Computed values

Hg1 Li8 Na4 Pb3 [Pm-3m, no. 221]
functional: DFT-PBEsol
remark: doubtful
E_mix (ref. Li2NaPb and Li2NaHg, both Fm-3m): -5.171 meV atom⁻¹